According to HSE06, an As substitutional on O in cubic perovskite strontium titanium trioxide has a nearest-neighbour distance dNN of As (neighbour: O), charge +7 of 1.68 Å, an off-center distance of the As dopant, charge state +7 of 1.18 Å and an off-center distance of the As dopant, charge state +5 of 1.97 Å.